DFT results

According to DFT-r2SCAN, orthorhombic MoNi$_2$ [Immm] (on the lattice of MoPt2) (remark: without LO-TO splitting) has a highest optical phonon frequency at Γ of 141 cm-1. According to DFT-r2SCAN, cubic NbMnRuIr [F$\bar{4}$3m] (+0.5% biaxial strain in the (111) plane) (remark: without LO-TO splitting) has a highest optical phonon frequency at Γ of 236 cm-1.